Calculated properties

Task: estimate the r2SCAN meta-GGA result for an O atom (bonded to 1 In, 2 Ga and 1 Zn; 2.67 Å from the defect) at an O vacancy (charge +2; the missing O was bonded to 2 In, 1 Ga and 1 Zn; nearest metals In at 2.3 Å, Zn at 2.5 Å, In at 3.0 Å, Ga at 3.3 Å and Ga at 3.4 Å) in amorphous InGaZnO4 (cooled at 270 K/ps) (remark: such values missed their lab check; a learned potential made the glass; includes a lasting rearrangement of the glass).
Answer: oxygen-17 quadrupolar coupling C_Q 1.35 MHz and electric field gradient asymmetry parameter 0.50